First-principles data

Within hybrid DFT (HSE06), AcLaTl2Te3Se in C2/m is found to have a minimum first-shell distance around Te of 3.241 angstrom and a first-shell Te bond distance (max.) of 3.501 angstrom. Al₃CuNiPdZr₃ in P6̄, no. 174 was studied in EAM (force field) (remark: doubtful: it relaxed to a cell whose proportions differ from the given one's by over 8%), where its minimum optical phonon frequency ω_min at the Γ point (imaginary modes negative) equals 86.06 cm⁻¹. Within hybrid DFT (HSE06), ZrGeO₄ in P4/nbm, no. 125 (+2% isotropic strain within the (001) plane) is found to have a theoretical electronic band gap of 5.08 eV. Mo₁₅Ta in Pm3̄m, no. 221 (+1% isotropic strain within the (001) plane) was studied in HSE12, where its theoretical electronic band gap equals 0.00 eV. Na2CuSnCl6 in R3 was studied in PBEsol+SOC, where its mean density of states in a window of roughly ±0.2 eV centred on EF equals 0.206 states/eV per atom. Within DFT (r2SCAN), GaVMoC in P3̄m1, no. 164 is found to have a mean atomic volume of 12.5 Å³ per atom. BiCu₂SbS₂F₄ in Amm2, no. 38 was studied in vdW-DF3-opt1 (remark: doubtful: it includes the strain energy of another functional's geometry), where its formation energy per atom equals -1.37 eV/atom. Within hybrid DFT (HSE06), Na6AsPS8 in Pm (+2% uniaxial strain along [001]) is found to have a theoretical electronic band gap of 3.41 eV.